DFT results

According to DFT-LDA, Cd3SSeTe in P3m1 has a volume of 28.1 Å³/atom.